Relaxed structures from a DFT study of an O vacancy near the interface of SiO2 on the polar faces of 4H-SiC

They can include metastable forms and reference structures, such as a clean host or a free molecule. Learned potentials proposed many of the starting structures, and made any amorphous part.

A reaction's end (C91H10O62Si120), relaxed in HSE06:
283
Lattice="11.0972 0 0 -0.4268 11.089 0 -0.8096 0.6209 25.9901" pbc="T T T"
C 3.985 4.639 0.465
C 4.897 1.648 0.619
C 7.927 1.045 0.735
C 0.931 5.297 0.73
C 6.113 6.851 0.685
C 3.135 7.63 0.661
C 8.233 9.024 0.704
C 10.811 0.107 0.775
C 1.842 2.375 0.758
C 9.976 3.049 0.795
C 6.989 3.891 0.76
C 9.151 6.066 0.791
C 0.149 8.29 0.813
C 5.27 9.817 0.78
C 2.282 10.561 0.762
Si 3.582 2.905 1.212
Si 2.709 5.852 1.181
Si 6.558 2.178 1.34
Si 5.677 5.12 1.258
Si 7.813 7.312 1.337
Si 4.846 8.085 1.337
Si 6.999 10.325 1.273
Si 4.001 11.051 1.349
Si 1.421 0.658 1.385
Si 0.569 3.576 1.391
Si 8.697 4.319 1.381
Si -0.263 6.583 1.434
Si 1.859 8.823 1.359
Si 9.943 9.494 1.384
Si 9.596 1.362 1.505
C 3.587 2.899 3.148
C 2.718 5.843 3.128
C 6.562 2.152 3.227
C 5.689 5.109 3.173
C 7.844 7.315 3.223
C 4.852 8.072 3.216
C 1.875 8.808 3.24
C 7.005 10.312 3.19
C 4.006 11.04 3.231
C 1.437 0.667 3.262
C 9.572 1.387 3.336
C 0.588 3.607 3.265
C 8.702 4.357 3.254
C -0.252 6.57 3.287
C 9.968 9.519 3.263
Si 3.156 1.181 3.849
Si 5.276 3.388 3.831
Si 2.312 4.125 3.818
Si 7.401 5.592 3.84
Si 4.419 6.339 3.817
Si 6.565 8.571 3.831
Si 6.142 0.43 3.855
Si 0.181 1.894 3.922
Si 8.267 2.634 3.883
Si 10.414 4.843 3.887
Si 1.467 7.072 3.851
Si 9.55 7.801 3.884
Si 3.581 9.31 3.86
Si 0.588 10.026 3.883
Si 8.696 10.749 3.899
C 6.147 0.418 5.747
C 5.289 3.381 5.733
C 2.321 4.125 5.729
C 7.417 5.595 5.734
C 4.431 6.344 5.721
C 1.471 7.074 5.744
C 6.569 8.566 5.729
C 3.162 1.174 5.752
C 0.179 1.897 5.794
C 8.273 2.633 5.764
C 10.42 4.849 5.765
C 9.562 7.806 5.765
C 3.587 9.306 5.754
C 0.599 10.03 5.774
C 8.701 10.755 5.777
Si 1.462 0.67 6.401
Si 9.557 1.396 6.381
Si 6.563 2.139 6.37
Si 3.592 2.894 6.381
Si 0.619 3.63 6.376
Si 8.705 4.362 6.365
Si 5.707 5.111 6.353
Si 2.742 5.844 6.377
Si -0.237 6.578 6.366
Si 7.842 7.327 6.355
Si 4.864 8.068 6.364
Si 1.888 8.799 6.386
Si 9.989 9.531 6.396
Si 6.993 10.278 6.391
Si 4.016 11.028 6.385
C 8.717 4.36 8.243
C 5.711 5.114 8.236
C -0.225 6.584 8.242
C 7.847 7.335 8.23
C 1.466 0.673 8.29
C 9.562 1.394 8.253
C 6.566 2.129 8.253
C 3.599 2.888 8.28
C 0.632 3.631 8.254
C 2.745 5.844 8.275
C 4.872 8.067 8.259
C 1.894 8.8 8.276
C 9.997 9.537 8.278
C 6.999 10.283 8.281
C 4.02 11.024 8.281
Si 10.028 3.109 8.845
Si 6.979 3.861 8.828
Si 9.15 6.118 8.819
Si 7.861 0.921 8.91
Si 4.869 1.655 8.936
Si 1.897 2.405 8.923
Si 4.02 4.611 8.913
Si 1.041 5.349 8.908
Si 6.15 6.834 8.882
Si 3.176 7.568 8.914
Si 0.186 8.304 8.898
Si 8.283 9.049 8.898
Si 5.295 9.787 8.917
Si 2.32 10.526 8.914
Si -0.677 11.27 8.904
C 10.049 3.097 10.706
C 6.978 3.852 10.677
C 9.156 6.125 10.666
C 7.872 0.927 10.819
C 1.901 2.414 10.829
C 4.031 4.613 10.819
C 1.047 5.345 10.818
C 6.159 6.834 10.777
C 3.186 7.57 10.82
C 0.189 8.299 10.787
C 8.289 9.049 10.791
C 5.303 9.788 10.821
C 2.323 10.528 10.803
C -0.674 11.278 10.795
C 4.873 1.655 10.864
Si 8.727 4.358 11.086
Si 1.467 0.679 11.407
Si 6.601 2.169 11.443
Si 5.766 5.097 11.38
Si -0.262 6.564 11.393
Si 7.876 7.303 11.38
Si 1.892 8.802 11.419
Si 10.009 9.546 11.39
Si 7.015 10.284 11.435
Si 9.582 1.429 11.45
Si 3.595 2.907 11.501
Si 0.6 3.626 11.461
Si 2.759 5.845 11.458
Si 4.896 8.064 11.46
Si 4.019 11.003 11.481
C 8.741 4.342 12.809
C 1.477 0.682 13.264
C 5.818 5.085 13.256
C -0.284 6.534 13.292
C 7.901 7.272 13.274
C 1.88 8.8 13.294
C 10.018 9.561 13.259
C 7.022 10.284 13.324
C 9.584 1.456 13.427
C 6.623 2.183 13.369
C 0.567 3.633 13.422
C 2.786 5.861 13.368
C 4.922 8.06 13.4
C 4.026 10.986 13.407
C 3.583 2.928 13.465
Si 10.192 4.797 13.843
Si 7.638 5.44 13.782
Si 9.597 7.816 13.835
Si 8.356 2.886 13.866
Si 4.563 6.303 13.918
Si 1.421 7.075 13.898
Si 0.62 10.05 13.883
Si 8.732 10.777 13.926
Si 6.18 0.439 13.965
Si 3.164 1.152 13.961
Si 0.226 1.876 13.995
Si 5.353 3.419 13.952
Si 6.668 8.53 13.957
Si 3.561 9.22 14.033
Si 2.25 4.203 14.068
C 8.716 4.411 15.126
H 1.26 7.142 15.347
O 4.833 6.172 15.542
O 9.546 7.939 15.464
O 0.676 10.218 15.528
O 6.119 0.478 15.584
O 2.959 1.032 15.59
O 5.538 3.634 15.579
O 7.003 8.562 15.586
O 8.744 10.51 15.556
O 0.434 1.657 15.654
O 2.02 4.486 15.697
O 3.344 8.952 15.653
Si 8.501 8.999 16.121
Si 1.538 0.546 16.219
H 8.696 4.451 16.211
Si 5.237 4.925 16.506
H 10.432 1.771 17.102
Si 2.456 5.15 17.128
O 2.489 6.764 17.084
Si 3.109 8.263 17.117
Si 6.275 0.764 17.153
O 7.499 1.792 17.377
O 3.942 4.589 17.407
O 6.348 5.281 17.621
O 4.93 1.461 17.744
O 8.788 8.931 17.683
O 4.567 8.216 17.799
O 1.246 11.499 17.819
O 6.126 10.412 17.852
O 10.07 1.549 17.968
O 2.11 9.106 18.072
Si 8.669 2.162 18.431
O 1.623 4.656 18.427
O 8.802 3.783 18.573
Si 5.627 9.084 18.638
O 9.029 6.491 18.765
Si 8.436 7.993 18.945
Si 1.521 10.338 18.943
O 6.822 8.069 19.037
Si 4.627 2.235 19.139
Si 5.967 5.039 19.218
O 3.079 2.647 19.31
O 5.589 3.483 19.38
Si 8.783 5.081 19.545
Si 2.004 3.762 19.745
H 4.9 5.921 19.671
O 0.127 10.04 19.695
O 8.26 1.452 19.827
O 4.931 9.59 19.989
O 7.285 5.242 20.139
O 2.577 10.694 20.14
O 5.043 1.188 20.285
O 0.639 3.061 20.259
O 9.077 8.637 20.265
O 9.864 4.867 20.725
Si 4.12 10.798 20.662
Si -0.949 9.687 20.847
O 2.581 4.629 21.021
Si 8.758 1.175 21.332
Si -0.404 3.624 21.371
O 9.322 10.974 21.385
H 4.458 6.927 21.485
O 9.646 2.467 21.764
H 4.209 7.571 21.758
O 1.232 6.636 21.939
O -0.168 8.937 22.059
O 7.414 0.973 22.25
O 4.561 10.722 22.219
Si 1.854 5.189 22.391
O 0.531 4.198 22.598
Si 0.239 7.574 22.802
Si 5.651 11.585 23.072
O 9.988 6.745 23.197
O 5.227 1.642 23.814
O 3.921 3.705 24.14
O 8.809 4.45 24.118
O 1.107 7.864 24.145
O 9.718 2.018 24.338
O 4.939 5.993 24.251
O 3.878 8.202 24.288
O 6.609 8.249 24.287
O 2.311 10.095 24.334
O 6.141 10.684 24.311
O -0.045 11.244 24.347
O 2.607 1.543 24.351
O 8.674 10.358 24.356
Si 3.483 5.206 24.458
Si 9.577 5.86 24.479
Si 4.034 2.224 24.716
Si 5.251 7.495 24.808
Si 2.397 8.565 24.817
Si 7.266 9.669 24.842
Si 1.455 11.312 24.911
Si 9.588 11.615 24.906
Si 8.765 3.114 25.065
O -0.117 5.643 25.308
O 8.542 6.764 25.349
O 7.415 2.141 25.352
H 0.94 3.001 25.655
H 6.205 4.494 25.655
H -0.677 8.87 25.709
H 4.439 10.444 25.677

A reaction's end (C91H10O62Si120), relaxed in HSE06:
283
Lattice="11.0972 0 0 -0.4268 11.089 0 -0.8096 0.6209 25.9901" pbc="T T T"
C 3.196 7.617 0.644
C 4.952 1.668 0.655
C 4.127 4.636 0.714
C 6.189 6.879 0.749
C 8.289 9.063 0.712
C 10.877 0.133 0.786
C 7.99 1.066 0.752
C 1.929 2.399 0.801
C 10.048 3.069 0.819
C 7.068 3.912 0.823
C 1.01 5.311 0.757
C 9.219 6.088 0.818
C 0.207 8.303 0.818
C 5.327 9.832 0.804
C 2.342 10.568 0.779
Si 2.788 5.86 1.248
Si 3.664 2.905 1.32
Si 7.053 10.348 1.298
Si 1.488 0.675 1.402
Si 6.621 2.195 1.367
Si 0.64 3.591 1.416
Si 8.774 4.339 1.417
Si 5.794 5.151 1.394
Si 7.888 7.347 1.366
Si 4.901 8.1 1.357
Si 1.923 8.824 1.358
Si 10.004 9.518 1.388
Si 4.058 11.064 1.369
Si 9.659 1.381 1.521
Si -0.193 6.598 1.457
C 3.645 2.899 3.223
C 2.772 5.858 3.177
C 7.905 7.335 3.249
C 4.899 8.083 3.238
C 1.928 8.814 3.246
C 7.055 10.326 3.21
C 1.493 0.678 3.28
C 6.617 2.163 3.253
C 0.647 3.62 3.289
C 8.765 4.372 3.286
C 5.771 5.129 3.266
C -0.196 6.584 3.309
C 10.021 9.534 3.269
C 4.057 11.05 3.252
C 9.625 1.4 3.352
Si 6.615 8.584 3.849
Si 6.191 0.441 3.876
Si 3.206 1.182 3.886
Si 0.234 1.904 3.938
Si 8.322 2.645 3.905
Si 5.338 3.396 3.88
Si 2.365 4.134 3.857
Si 10.472 4.855 3.911
Si 7.476 5.612 3.889
Si 4.474 6.356 3.859
Si 1.518 7.086 3.878
Si 9.606 7.818 3.902
Si 3.629 9.32 3.877
Si 0.64 10.036 3.89
Si 8.748 10.761 3.912
C 6.609 8.573 5.746
C 6.187 0.425 5.766
C 3.202 1.175 5.78
C 0.22 1.904 5.808
C 8.315 2.64 5.782
C 5.335 3.387 5.769
C 2.363 4.132 5.757
C 10.464 4.858 5.785
C 7.469 5.608 5.77
C 4.473 6.353 5.752
C 1.511 7.083 5.765
C 9.604 7.817 5.781
C 3.625 9.312 5.769
C 0.638 10.036 5.782
C 8.742 10.761 5.789
Si 1.498 0.673 6.414
Si 9.596 1.401 6.393
Si 6.606 2.143 6.391
Si 3.632 2.897 6.401
Si 0.658 3.635 6.393
Si 8.748 4.369 6.386
Si 5.752 5.12 6.375
Si 2.78 5.853 6.397
Si -0.199 6.588 6.382
Si 7.885 7.339 6.376
Si 4.904 8.077 6.382
Si 1.924 8.807 6.398
Si 10.028 9.539 6.407
Si 7.032 10.285 6.405
Si 4.055 11.031 6.402
C 7.875 7.341 8.247
C 1.491 0.673 8.297
C 9.589 1.394 8.261
C 6.596 2.13 8.268
C 3.629 2.888 8.292
C 0.657 3.632 8.264
C 8.744 4.362 8.259
C 5.742 5.119 8.252
C 2.773 5.848 8.287
C -0.201 6.589 8.252
C 4.902 8.072 8.271
C 1.919 8.805 8.283
C 10.024 9.541 8.288
C 7.028 10.285 8.294
C 4.049 11.024 8.293
Si 7.003 3.861 8.842
Si 9.174 6.12 8.83
Si 7.887 0.922 8.923
Si 4.898 1.653 8.944
Si 1.922 2.404 8.924
Si 10.05 3.108 8.85
Si 4.049 4.612 8.918
Si 1.063 5.352 8.91
Si 6.177 6.838 8.896
Si 3.202 7.575 8.914
Si 0.21 8.307 8.905
Si 8.309 9.052 8.91
Si 5.322 9.789 8.929
Si 2.345 10.528 8.919
Si -0.653 11.271 8.912
C 10.054 3.092 10.704
C 6.988 3.848 10.689
C 9.168 6.122 10.675
C 7.885 0.923 10.829
C 1.915 2.409 10.821
C 4.049 4.609 10.815
C 1.056 5.344 10.809
C 6.172 6.833 10.79
C 3.202 7.577 10.809
C 0.201 8.297 10.791
C 8.302 9.046 10.8
C 5.317 9.786 10.829
C 2.335 10.526 10.802
C -0.663 11.275 10.8
C 4.89 1.647 10.866
Si 8.737 4.354 11.091
Si 1.478 0.676 11.402
Si 0.604 3.619 11.435
Si 5.778 5.094 11.39
Si 2.773 5.851 11.422
Si -0.252 6.561 11.393
Si 7.889 7.3 11.391
Si 1.905 8.802 11.414
Si 10.019 9.543 11.396
Si 7.027 10.28 11.442
Si 9.592 1.425 11.455
Si 6.612 2.164 11.456
Si 3.611 2.897 11.483
Si 4.906 8.063 11.465
Si 4.027 10.996 11.482
C 8.738 4.333 12.813
C 1.476 0.673 13.255
C 5.82 5.08 13.272
C 2.791 5.864 13.303
C -0.284 6.527 13.292
C 7.903 7.265 13.284
C 1.88 8.793 13.286
C 10.016 9.553 13.263
C 7.021 10.275 13.327
C 9.582 1.447 13.427
C 6.62 2.174 13.39
C 3.587 2.911 13.429
C 0.56 3.615 13.367
C 4.917 8.053 13.406
C 4.016 10.973 13.403
Si 10.2 4.785 13.831
Si 7.642 5.431 13.793
Si 9.597 7.81 13.849
Si 8.358 2.877 13.873
Si 2.254 4.192 13.939
Si 4.546 6.294 13.906
Si 1.428 7.062 13.869
Si 0.618 10.04 13.872
Si 8.729 10.769 13.93
Si 6.166 0.42 13.963
Si 3.157 1.143 13.953
Si 0.226 1.87 13.974
Si 5.342 3.413 13.956
Si 6.662 8.521 13.956
Si 3.55 9.206 14.044
C 8.73 4.4 15.128
H 1.283 7.13 15.315
O 2 4.517 15.516
O 4.729 6.155 15.541
O 9.533 7.939 15.48
O 0.663 10.207 15.514
O 6.045 0.403 15.576
O 2.936 1.026 15.582
O 0.417 1.655 15.634
O 5.46 3.628 15.589
O 6.98 8.551 15.586
O 8.728 10.5 15.56
O 3.306 8.91 15.662
Si 8.472 8.991 16.126
Si 1.51 0.538 16.204
H 8.72 4.44 16.213
Si 5.096 4.905 16.514
H 10.33 1.747 17.019
Si 2.302 5.12 16.973
Si 6.155 0.73 17.137
O 2.355 6.731 17.098
Si 3.011 8.224 17.122
O 7.381 1.752 17.322
O 3.767 4.567 17.373
O 4.82 1.467 17.686
O 6.163 5.271 17.662
O 8.695 8.932 17.699
O 1.174 11.47 17.804
O 9.951 1.521 17.877
O 1.246 4.381 17.942
O 4.445 8.179 17.858
O 5.968 10.399 17.885
O 2 9.076 18.057
Si 8.557 2.136 18.353
O 8.64 3.76 18.463
O 8.83 6.46 18.695
Si 5.493 9.074 18.688
Si 8.317 7.978 18.942
Si 1.412 10.304 18.933
Si 4.41 2.213 19.064
O 2.827 2.521 19.097
O 6.711 8.09 19.078
Si 1.656 3.602 19.304
Si 5.759 5.035 19.252
O 5.278 3.509 19.4
Si 8.591 5.042 19.45
H 4.76 5.979 19.741
O -0.002 10.022 19.65
O 8.157 1.451 19.765
O 0.358 2.92 19.982
O 7.123 5.159 20.117
O 4.814 9.582 20.053
O 4.831 1.189 20.229
O 2.439 10.632 20.166
O 2.18 4.781 20.278
O 9.013 8.554 20.267
O 9.699 4.819 20.596
Si 3.98 10.802 20.687
Si 10.04 9.666 20.82
Si -0.562 3.556 21.17
Si 8.637 1.156 21.271
O 9.173 10.939 21.318
O 9.533 2.433 21.728
Si 1.667 5.225 21.737
O 1.068 6.731 21.661
O -0.262 9 22.068
O 7.302 0.991 22.195
O 0.489 4.192 22.241
O 4.439 10.818 22.246
H 2.842 5.154 22.569
Si 0.233 7.617 22.722
Si 6.001 0.554 23.082
O 10.037 6.756 23.212
O 5.227 1.765 23.829
O 1.223 7.883 23.98
O 8.881 4.475 24.141
O 3.763 3.815 24.263
H 2.564 6.046 24.287
O 3.997 8.212 24.3
O 6.688 8.301 24.32
O 6.12 10.727 24.295
O 2.64 1.546 24.371
O 9.816 2.067 24.352
O 5.114 5.977 24.434
O 2.382 10.087 24.366
O 8.68 10.451 24.351
O 0.007 11.225 24.368
Si 9.643 5.887 24.505
Si 4.019 2.305 24.751
Si 2.478 8.532 24.774
Si 7.285 9.752 24.846
Si 3.665 5.293 24.865
Si 5.36 7.527 24.874
Si 1.512 11.301 24.928
Si 9.65 11.655 24.914
Si 8.841 3.14 25.085
O -0.045 5.691 25.329
O 7.494 2.154 25.366
O 8.596 6.776 25.375
H 1.062 3.034 25.696
H 6.277 4.555 25.719
H -0.625 8.875 25.714
H 4.487 10.458 25.702
